DFT results

Q: What does PBEsol give for Si replacing P (next to 2 Al and 2 Ga) in gallium aluminum phosphide Ga3Al5P8 (P3m1, trigonal) (1/16 substitution) (remark: doubtful: the moment doesn't fit the electron count, so bands are partly filled on this k-mesh)?
A: The computed largest energy gap near the Fermi level is 0.986 eV and the computed occupied-unoccupied gap is 0.000 eV.